Simulation summary

slab model of the orthorhombic Pca21 HfO2 (111) surface (free-standing, 5 cation layers), [001] polar axis, 1×2 in-plane cell, 3 OH⁻ per 90 Å² cell bound to the positive side, each balanced by one H⁺ bound to the negative side | r2SCAN+rVV10 (remark: not checked against measurements) | energy of the parent bulk crystal relative to the bulk monoclinic (P21/c) phase 44.8 meV per cation